Simulation summary

r2SCAN+rVV10 run on amorphous HfAl₂O₅ network, reaction Hf-O + H2 → Hf-H + H-O of one molecule with one Hf-O bond, reacting bond 2.07 Å, picked for a low product, attacked Hf CN(O) = 7, leaving O CN = 2 Al + 1 Hf, angles to the bond 103°/104° (remark: not checked against measurements; a learned potential made the glass; the search is unsure in glasses with a metal) finished: energy of the pre-reaction complex relative to the gas-phase molecule and the bare glass = 0.54 eV
PBE0-D3(BJ) on r2SCAN+rVV10 geometries run on amorphous HfSiO4, reaction Si-O + NH3 → Si-NH2 + H-O of one molecule with one Si-O bond, at one 1.6 Å bond picked for a low transition state, with the attacked Si bonded to 4 O, and the leaving O to 2 Si at an angle of 130° to the bond (remark: not checked against measurements; a learned potential made the glass; other bonds change too; the search is unsure in glasses with a metal) finished: energy of the pre-reaction complex relative to the gas-phase molecule and the bare glass = -1.24 eV
PBE0-D3(BJ) on r2SCAN+rVV10 geometries run on SiOCN glass (H atomic fraction 11%, model stoichiometry Si₄₀O₄₀N₁₈C₁₀H₁₄), reaction Si-N + HBr → Si-Br + H-N of one molecule with one Si-N bond, single bond of length 1.69 Å chosen for a low saddle-point energy, nearest neighbours 2 O and 2 N for the attacked Si, 1 H and 2 Si for the leaving N, angles to the bond at the latter 117° and 135° (remark: not checked against measurements; the glass is a bond-switching model) finished: energy of the pre-reaction complex relative to the gas-phase molecule and the bare glass = -0.53 eV
r2SCAN+rVV10 run on amorphous SnO₂ network, reaction Sn-O + H2O → Sn-OH + H-O of one molecule with one Sn-O bond, single typical site: bond length 2.05 Å, Sn under attack with 6 O neighbors, departing O with 3 Sn neighbors and angles to the bond of 102° and 130° (remark: not checked against measurements; a learned potential made the glass; other bonds change too; the search is unsure in glasses with a metal; includes a lasting rearrangement of the glass) finished: energy of the pre-reaction complex relative to the gas-phase molecule and the bare glass = 1.32 eV
rev-vdW-DF2 on r2SCAN+rVV10 geometries run on x = 1.5 composition of a-SiOₓ modeled by Si₄₄O₆₆, reaction Si-O + H2 → Si-H + H-O of one molecule with one Si-O bond, single representative bond, d(Si–O) = 1.62 Å, ∠Si–O–Si = 148°, attacked Si bonded to 3 O + 1 Si, leaving O to 2 Si (remark: not checked against measurements; the glass is a bond-switching model) finished: energy of the pre-reaction complex relative to the gas-phase molecule and the bare glass = 0.00 eV
PBE0-D3(BJ) on r2SCAN+rVV10 geometries run on amorphous fluorinated silicon oxide (SiOF) with 7 at.% fluorine (simulation cell Si₃₆F₈O₆₈), reaction Si-O + HBr → Si-Br + H-O of one molecule with one Si-O bond, at one 1.59 Å bond picked as typical, with the attacked Si bonded to 1 F and 3 O, and the leaving O to 2 Si at an angle of 153° to the bond (remark: not checked against measurements; the glass is a bond-switching model) finished: energy of the pre-reaction complex relative to the gas-phase molecule and the bare glass = -0.20 eV
rev-vdW-DF2 on r2SCAN+rVV10 geometries run on silicon oxycarbide (amorphous, 9 at% C, 0 at% H, model formula Si₄₂C₁₀O₆₄), reaction Si-C + H2S → Si-SH + H-C of one molecule with one Si-C bond, for cleavage of one typical Si–C bond of length 1.88 Å, Si center bound to 2 O and 2 C, departing C bound to 4 Si, angles at C of 87°, 109° and 139° to the bond (remark: not checked against measurements; the glass is a bond-switching model) finished: energy of the pre-reaction complex relative to the gas-phase molecule and the bare glass = -0.45 eV
r2SCAN+rVV10 run on hydrogenated a-C containing 36 atom % H (C₉₆H₅₄ supercell), reaction C=C + HBr → C(Br)-CH of one molecule with one C=C bond, typical C=C bond (1.32 Å) whose attacked C has 3 C neighbours and whose other C has 3 C neighbours angled at 116° and 126° to the bond (remark: not checked against measurements; the glass is a bond-switching model) finished: energy of the pre-reaction complex relative to the gas-phase molecule and the bare glass = -0.40 eV
r2SCAN+rVV10 run on amorphous As₂Se₃ network, reaction As-Se + HF → As-F + H-Se of one molecule with one As-Se bond, scission of a representative 2.4 Å bond, with 3 Se around the attacked arsenic and 2 As subtending 100° at the leaving selenium (remark: not checked against measurements; a learned potential made the glass) finished: energy of the pre-reaction complex relative to the gas-phase molecule and the bare glass = -0.40 eV
r2SCAN+rVV10 run on amorphous GeS2, reaction Ge-S + HCl → Ge-Cl + H-S of one molecule with one Ge-S bond, at one 2.22 Å bond picked as typical, with the attacked Ge bonded to 4 S, and the leaving S to 2 Ge at an angle of 106° to the bond (remark: not checked against measurements; a learned potential made the glass) finished: energy of the pre-reaction complex relative to the gas-phase molecule and the bare glass = -0.36 eV
r2SCAN+rVV10 run on amorphous In₂O₃ network, reaction In-O + NH3 → In-NH2 + H-O of one molecule with one In-O bond, site: one bond selected for low TS energy, length: 2.1 Å, attacked In neighbours: 5 O, leaving O neighbours: 4 In, angles to the bond at O: 109°, 122°, 123° (remark: not checked against measurements; a learned potential made the glass; other bonds change too; the search is unsure in glasses with a metal; includes a lasting rearrangement of the glass) finished: energy of the pre-reaction complex relative to the gas-phase molecule and the bare glass = 0.59 eV
PBE0-D3(BJ) on r2SCAN+rVV10 geometries run on amorphous WO₃ network, reaction W-O + HCl → W-Cl + H-O of one molecule with one W-O bond, at one 1.7 Å bond picked for a low transition state, with the attacked W bonded to 5 O, and the leaving O to 1 W (remark: not checked against measurements; a learned potential made the glass; its cells are open ones, with large voids; the search is unsure in glasses with a metal) finished: energy of the pre-reaction complex relative to the gas-phase molecule and the bare glass = -0.37 eV
PBE0-D3(BJ) on r2SCAN+rVV10 geometries run on amorphous Si₄O₅N₂ network, reaction Si-N + HBr → Si-Br + H-N of one molecule with one Si-N bond, one site chosen for a low-lying TS, d(Si–N) = 1.62 Å, ∠Si–N–Si = 142°, 4 N on the attacked Si, 2 Si on the leaving N (remark: not checked against measurements; a learned potential made the glass) finished: energy of the pre-reaction complex relative to the gas-phase molecule and the bare glass = -0.46 eV
rev-vdW-DF2 on r2SCAN+rVV10 geometries run on amorphous LaAlO3, reaction La-O + CH3OH → La-OCH3 + H-O of one molecule with one La-O bond, at one 2.33 Å bond picked as typical, with the attacked La bonded to 7 O, and the leaving O to 1 Al and 2 La at angles of 98° and 131° to the bond (remark: not checked against measurements; a learned potential made the glass; other bonds change too; the search is unsure in glasses with a metal; includes a lasting rearrangement of the glass) finished: energy of the pre-reaction complex relative to the gas-phase molecule and the bare glass = 1.01 eV
PBE0-D3(BJ) on r2SCAN+rVV10 geometries run on amorphous ZnSnO₃ network, reaction Sn-O + NH3 → Sn-NH2 + H-O of one molecule with one Sn-O bond, for one 1.96 Å Sn–O bond chosen for a low-energy transition state, attacked Sn bonded to 5 O, leaving O bonded to 1 Sn and 2 Zn at 110° and 112° to that bond (remark: not checked against measurements; a learned potential made the glass; other bonds change too; the search is unsure in glasses with a metal; includes a lasting rearrangement of the glass) finished: energy of the pre-reaction complex relative to the gas-phase molecule and the bare glass = 0.56 eV
r2SCAN+rVV10 run on amorphous GeSe network, reaction Ge-Ge + NH3 → Ge-NH2 + H-Ge of one molecule with one Ge-Ge bond, at one 2.5 Å bond picked for a low transition state and for a low product, with the attacked Ge bonded to 3 Se and 1 Ge, and the leaving Ge to 4 Ge at angles of 82°, 107° and 112° to the bond (remark: not checked against measurements; a learned potential made the glass) finished: energy of the pre-reaction complex relative to the gas-phase molecule and the bare glass = -0.09 eV
r2SCAN+rVV10 run on amorphous Nb₂O₅ network, reaction Nb-O + H2 → Nb-H + H-O of one molecule with one Nb-O bond, scission of a representative 1.89 Å bond, with 7 O around the attacked niobium and 2 Nb subtending 139° at the leaving oxygen (remark: not checked against measurements; a learned potential made the glass; the search is unsure in glasses with a metal) finished: energy of the pre-reaction complex relative to the gas-phase molecule and the bare glass = 0.03 eV
r2SCAN+rVV10 run on amorphous La₂Si₂O₇ network, reaction Si-O + CH3OH → Si-OCH3 + H-O of one molecule with one Si-O bond, for one 1.62 Å Si–O bond chosen for a low-energy transition state, attacked Si bonded to 4 O, leaving O bonded to 1 Si and 2 La at 85° and 125° to that bond (remark: not checked against measurements; a learned potential made the glass; other bonds change too; the search is unsure in glasses with a metal) finished: energy of the pre-reaction complex relative to the gas-phase molecule and the bare glass = -1.10 eV
PBE0-D3(BJ) on r2SCAN+rVV10 geometries run on amorphous Hf₂Si₂O₅N₂ network, reaction Hf-O + H2 → Hf-H + H-O of one molecule with one Hf-O bond, for cleavage of one 2.21 Å bond selected for a low transition-state energy, where the attacked Hf has 6 O neighbors and the departing O has 3 Hf neighbors, with angles of 99° and 137° to the bond at that O (remark: not checked against measurements; a learned potential made the glass; the search is unsure in glasses with a metal) finished: energy of the pre-reaction complex relative to the gas-phase molecule and the bare glass = -0.25 eV
r2SCAN on r2SCAN+rVV10 geometries run on amorphous hydrogenated silicon carbide (a-SiC:H) containing 42 at.% hydrogen (Si₄₀C₄₄H₆₀ model), reaction Si-C + CH3OH → Si-OCH3 + H-C of one molecule with one Si-C bond, for cleavage of one typical Si–C bond of length 1.86 Å, Si center bound to 1 H and 3 C, departing C bound to 4 Si, angles at C of 95°, 104° and 109° to the bond (remark: not checked against measurements; the glass is a bond-switching model) finished: energy of the pre-reaction complex relative to the gas-phase molecule and the bare glass = 0.85 eV
rev-vdW-DF2 on r2SCAN+rVV10 geometries run on amorphous Zr₂Al₂O₇ network, reaction Al-O + H2 → Al-H + H-O of one molecule with one Al-O bond, for one 1.81 Å Al–O bond chosen for a low-energy transition state, attacked Al bonded to 5 O, leaving O bonded to 1 Al and 2 Zr at 101° and 125° to that bond (remark: not checked against measurements; a learned potential made the glass; the search is unsure in glasses with a metal) finished: energy of the pre-reaction complex relative to the gas-phase molecule and the bare glass = 0.65 eV